Calculated properties

Formula & Method & Remark & Result \\
\hline
tetragonal NiF2(100) with a rhombohedral ZnSnO3(11-20) overlayer & r2SCAN+rVV10 & - & work of separation per unit area 2.41 J/m^2; shortest distance across the interface 1.93 Å; interfacial dipole energy -0.709 eV \\
cubic Yb(110) with a hexagonal MgB2(10-11) overlayer & r2SCAN+rVV10 & - & work of separation per unit area 2.18 J/m^2; shortest distance across the interface 2.53 Å \\
monoclinic NbTe2(20-1) with a cubic TmMg(100) overlayer & r2SCAN+rVV10 & - & work of separation per unit area 2.02 J/m^2; shortest distance across the interface 2.88 Å; Φ(TmMg) − Φ(NbTe2) -1.95 eV \\
cubic CsHgF3(100) with a trigonal Ta2C(10-10) overlayer & r2SCAN+rVV10 & this method failed a lab check: work of separation & work of separation per unit area 4.95 J/m^2 \\
tetragonal SnO2(110) with an orthorhombic Rb2S5(001) overlayer & r2SCAN+rVV10 & - & work of separation per unit area 0.850 J/m^2; shortest distance across the interface 2.55 Å; interfacial dipole energy -2.90 eV \\
Au(111) deposited on MoN(10−10) & r2SCAN+rVV10 & - & interface separation energy 1.74 J/m^2; interfacial work of adhesion (bounded above by 2γ of the metal) 1.74 J/m^2; Young's contact angle 65.3 °; interface distance d_int 1.99 Å \\
Fm-3m K2Te(110) on Fd-3m Ge(100), fit 4 & r2SCAN+rVV10 & - & work of separation per unit area 0.686 J/m^2; shortest distance across the interface 2.65 Å; interfacial dipole energy -1.62 eV \\
cubic CuCl(110) with a cubic Cs2PbCl6(110) overlayer & r2SCAN+rVV10 & - & work of separation per unit area 0.435 J/m^2; shortest distance across the interface 2.22 Å; interfacial dipole energy 1.52 eV \\